[hybrid DFT (HSE06)] BaPtZnIn (#160) (remark: doubtful: it includes the strain energy of another functional's geometry): formation energy = -0.63 eV per atom
[hybrid DFT (HSE06)] Pb4Sn3S7 (#160): formation energy = -0.47 eV per atom
[PET-MAD-S 1.6+D3(BJ) (machine-learned potential)] Hf3SnSe8 (P2/m), sheet, 1 layer: formation energy = -1.16 eV per atom
[MACE-MPA-0 (machine-learned potential)] SbAs3N4O4 (#1): formation energy = -0.18 eV per atom
[PET-OMat-S (machine-learned potential)] Ga7BIn4P8As4 (#42): formation energy = -0.25 eV per atom
[MACE-MPA-0+D3(BJ) (machine-learned potential)] ordered Cd0.75Hg0.25Te (#38): formation energy = -0.23 eV per atom
[SevenNet-0 (machine-learned potential)] Ca2Cu2Ga (C2/c): formation energy = -0.29 eV per atom
[r²SCAN+SOC] CaMg2Rh (#62) (remark: doubtful: it includes the strain energy of another functional's geometry): formation energy = -0.38 eV per atom
[PBEsol+D3(BJ)] Ca2Cd2P3 (#12) (remark: doubtful: it includes the strain energy of another functional's geometry): formation energy = -0.74 eV per atom
[DFT (r2SCAN)] Ti2Ta2AlC3 (#156): formation energy = -0.85 eV per atom
[BEEF-vdW] NaAgPbSe2 (#13): formation energy = -0.57 eV per atom
[hybrid DFT (HSE06)] AlNbO4 (#13): formation energy = -2.91 eV per atom
[MACE-MPA-0 (machine-learned potential)] Cu2SnBi (#164): formation energy = 0.05 eV per atom
[r²SCAN-L] Hf3Ni2Si4 (#12) (remark: doubtful: it includes the strain energy of another functional's geometry): formation energy = -0.70 eV per atom
[PET-OMat-S+D3(BJ) (machine-learned potential)] C7NH3Se (#1): formation energy = 0.08 eV per atom
[AM05] Ta6VC7 (#166) (remark: doubtful: it includes the strain energy of another functional's geometry): formation energy = -0.61 eV per atom
[PET-MAD-S 1.6+D3(BJ) (machine-learned potential)] Zr2Sn2S7Se (Pm): formation energy = -1.19 eV per atom
[DFT (LDA)] NiCuSn2 (P-3m1) (remark: doubtful: it includes the strain energy of another functional's geometry): formation energy = -0.20 eV per atom
[hybrid DFT (HSE06)] ordered Mg0.5Zn0.25Cd0.25S (#8) (remark: doubtful: it includes the strain energy of another functional's geometry): formation energy = -1.18 eV per atom
[r²SCAN+rVV10] V5Mo4Rh (#123): formation energy = -0.18 eV per atom
[rVV10] HfSn2PtSe8 (#8): formation energy = -0.53 eV per atom
[hybrid DFT (HSE06)] NbW4Mo (C2/m) (remark: doubtful: it includes the strain energy of another functional's geometry): formation energy = -0.06 eV per atom
[DFT-PBEsol] Pd3AgHg3 (#12): formation energy = -0.17 eV per atom
[DFT (r2SCAN)] Ga5AlN3Sb3 (#8): formation energy = -0.14 eV per atom
[r²SCAN+D3(BJ)] ordered Si0.5Ge0.5SbSe3 (#146): formation energy = -0.33 eV per atom
[r²SCAN+D3(BJ)] In2Al2Ga2Te5Se (#8): formation energy = -0.47 eV per atom
[r²SCAN+rVV10] MnPt2O6 (#162): formation energy = -1.05 eV per atom
[DFT-PBEsol] Co3Cu4Al (P3m1): formation energy = 0.08 eV per atom
[hybrid DFT (HSE06)] InSn2Te3 (#164) (remark: doubtful: it includes the strain energy of another functional's geometry): formation energy = -0.28 eV per atom
[DFT (r2SCAN)] SnZn2HgS4 (#111): formation energy = -0.51 eV per atom
[hybrid DFT (HSE06)] Ba4N2HBr (#166): formation energy = -0.91 eV per atom
[optB86b-vdW] V3Al2C (P4132) (remark: doubtful: it includes the strain energy of another functional's geometry): formation energy = -0.43 eV per atom